{"formula": "Rh6Au6Co7Ag7O26", "sg": "R-3", "case": "temperature: 300, grain: 50", "xc": "Boltzmann equation in PET-MAD, on a structure that the potential relaxed and DFT didn't", "proportion of heat-carrying phonon scattering due to 4-phonon interactions at 300 K (Peierls-Boltzmann equation, machine-learning force field) [%]": 9.2, "Λ at κ_cum/κL = 0.5 (MLP-based phonon BTE, 300 K) [nm]": 62.2, "a-axis lattice thermal conductivity at 300 K (BTE, machine-learned potential) [W m-1 K-1]": 20.28, "bb component of the lattice thermal conductivity tensor at 300 K (BTE with MLIP force constants) [W m-1 K-1]": 20.28, "phonon thermal conductivity along the c axis at 300 K from the BTE with an ML potential [W m-1 K-1]": 15.63, "orientationally averaged lattice thermal conductivity κ_lat with grain-boundary scattering (d = 50 nm, T = 300 K, ML potential, BTE) [W m-1 K-1]": 8.61}
{"formula": "MoLi4O5", "sg": "P21/c", "case": "temperature: 300", "xc": "Boltzmann equation in PET-MAD, on a structure that the potential relaxed and DFT didn't", "proportion of heat-carrying phonon scattering due to 4-phonon interactions at 300 K (Peierls-Boltzmann equation, machine-learning force field) [%]": 13.2, "Λ at κ_cum/κL = 0.5 (MLP-based phonon BTE, 300 K) [nm]": 13.6, "a-axis lattice thermal conductivity at 300 K (BTE, machine-learned potential) [W m-1 K-1]": 2.02, "bb component of the lattice thermal conductivity tensor at 300 K (BTE with MLIP force constants) [W m-1 K-1]": 3.01, "phonon thermal conductivity along the c axis at 300 K from the BTE with an ML potential [W m-1 K-1]": 2.63}
{"formula": "CuBe30AlTe32", "sg": "P-43m", "case": "temperature: 300", "xc": "Boltzmann equation in PET-MAD, on a structure that the potential relaxed and DFT didn't", "proportion of heat-carrying phonon scattering due to 4-phonon interactions at 300 K (Peierls-Boltzmann equation, machine-learning force field) [%]": 7.7, "Λ at κ_cum/κL = 0.5 (MLP-based phonon BTE, 300 K) [nm]": 260.7, "a-axis lattice thermal conductivity at 300 K (BTE, machine-learned potential) [W m-1 K-1]": 26.34, "bb component of the lattice thermal conductivity tensor at 300 K (BTE with MLIP force constants) [W m-1 K-1]": 26.34, "phonon thermal conductivity along the c axis at 300 K from the BTE with an ML potential [W m-1 K-1]": 26.34}
{"formula": "Mg5Se3S2", "sg": "P-1", "case": "temperature: 300", "xc": "Boltzmann equation in PET-MAD, on a structure that the potential relaxed and DFT didn't", "proportion of heat-carrying phonon scattering due to 4-phonon interactions at 300 K (Peierls-Boltzmann equation, machine-learning force field) [%]": 7.1, "Λ at κ_cum/κL = 0.5 (MLP-based phonon BTE, 300 K) [nm]": 23.5, "a-axis lattice thermal conductivity at 300 K (BTE, machine-learned potential) [W m-1 K-1]": 2.76, "bb component of the lattice thermal conductivity tensor at 300 K (BTE with MLIP force constants) [W m-1 K-1]": 2.96, "phonon thermal conductivity along the c axis at 300 K from the BTE with an ML potential [W m-1 K-1]": 3.12}
{"formula": "Al4La2Sr6O15", "sg": "Cc", "case": "temperature: 300", "xc": "Boltzmann equation in PET-MAD, on a structure that the potential relaxed and DFT didn't", "proportion of heat-carrying phonon scattering due to 4-phonon interactions at 300 K (Peierls-Boltzmann equation, machine-learning force field) [%]": 16.8, "Λ at κ_cum/κL = 0.5 (MLP-based phonon BTE, 300 K) [nm]": 5.3, "a-axis lattice thermal conductivity at 300 K (BTE, machine-learned potential) [W m-1 K-1]": 0.88, "phonon thermal conductivity along the c axis at 300 K from the BTE with an ML potential [W m-1 K-1]": 0.99}
{"formula": "PtLi2O3", "sg": "C2/m", "case": "temperature: 300", "xc": "Boltzmann equation in PET-MAD, on a structure that the potential relaxed and DFT didn't", "proportion of heat-carrying phonon scattering due to 4-phonon interactions at 300 K (Peierls-Boltzmann equation, machine-learning force field) [%]": 19.1, "Λ at κ_cum/κL = 0.5 (MLP-based phonon BTE, 300 K) [nm]": 11.6, "a-axis lattice thermal conductivity at 300 K (BTE, machine-learned potential) [W m-1 K-1]": 4.38, "bb component of the lattice thermal conductivity tensor at 300 K (BTE with MLIP force constants) [W m-1 K-1]": 3.94, "phonon thermal conductivity along the c axis at 300 K from the BTE with an ML potential [W m-1 K-1]": 2.72}
{"formula": "InRb2CsAs2", "sg": "Ibam", "case": "temperature: 300", "xc": "Boltzmann equation in PET-MAD, on a structure that the potential relaxed and DFT didn't", "proportion of heat-carrying phonon scattering due to 4-phonon interactions at 300 K (Peierls-Boltzmann equation, machine-learning force field) [%]": 23.0, "Λ at κ_cum/κL = 0.5 (MLP-based phonon BTE, 300 K) [nm]": 1.9, "a-axis lattice thermal conductivity at 300 K (BTE, machine-learned potential) [W m-1 K-1]": 0.32, "bb component of the lattice thermal conductivity tensor at 300 K (BTE with MLIP force constants) [W m-1 K-1]": 0.26, "phonon thermal conductivity along the c axis at 300 K from the BTE with an ML potential [W m-1 K-1]": 0.50}